Computed values

AlNbAs2Br2 [Pm]; optB88-vdW; calculated band gap: 0.3 eV